r2SCAN+rVV10 run on bare (0001)-oriented Ru, band of the rock of CH3 bonded to C (the 3rd highest in wavenumber of 4 such; 2 modes per cell) at the reacting site before the step ZnEt* → Zn* + Et* (earlier: ZnEt2 dissociates at its bond to Et), cell covering 1.0 square nanometres (remark: such values missed their lab check in r2SCAN+rVV10) finished: lowest harmonic normal-mode frequency within the band = 991 cm-1, harmonic wavenumber of the highest mode in the band = 997 cm-1
r2SCAN+rVV10 run on O/W(110) (2×1), 0.5 ML in threefold hollow sites, band of the antisymmetric C-H stretch of CH3 bonded to N (3 modes per cell) at the reacting site after the step SiMe3(NMe2) → SiMe3* + NMe2*, cell covering 1.1 square nanometres (remark: such values missed their lab check in r2SCAN+rVV10; the product may have lower forms) finished: lowest harmonic normal-mode frequency within the band = 3058 cm-1, harmonic wavenumber of the highest mode in the band = 3077 cm-1
r2SCAN+rVV10 run on SiO2(101) (α-cristobalite, 4.9 single silanols/nm²), band of the O-H stretch of weakly hydrogen-bonded OH bonded to Si (2 modes per cell) at the reacting site after the step O-H* + SiMe3(NMe2) → O-SiMe3* + HNMe2, cell covering 1.6 square nanometres (remark: such values missed their lab check in r2SCAN+rVV10; the product may have lower forms) finished: lowest harmonic normal-mode frequency within the band = 3772 cm-1, harmonic wavenumber of the highest mode in the band = 3781 cm-1, harmonic infrared absorption frequency for surface-normal polarisation = 3772 cm-1, ν̃_harm for in-plane polarised light = 3777 cm-1
r2SCAN+rVV10 run on hydroxylated α-Al2O3(0001) surface with 15.3 bridging OH groups per nm², band of the torsion of CH3 bonded to Si (mixed with the skeletal bend at OH bonded to two Al; skeletal bend at Al bonded to six O; 4 modes per cell) at the reacting site before the step O-SiMe3* + AlMe3 → O-AlMe2* + SiMe4 (earlier: SiMe3(NMe2) binds at O-H and loses NMe2 as HNMe2), cell covering 1.4 square nanometres (remark: such values missed their lab check in r2SCAN+rVV10; less sure, as it couples to atoms that were held) finished: lowest harmonic normal-mode frequency within the band = 321 cm-1, harmonic wavenumber of the highest mode in the band = 355 cm-1, harmonic infrared absorption frequency for surface-normal polarisation = 332 cm-1, ν̃_harm for in-plane polarised light = 348 cm-1